first intermediate in the H3PO4-assisted hydrolysis of the Si-N bond of the silicon nitride cluster model SiF3-NHSiH3 in aqueous solution, 3 further explicit waters, etchant at 1 mol/L, associative path; at this point: adduct by B3LYP-D4/C-PCM → new bond–leaving group bond angle 88 deg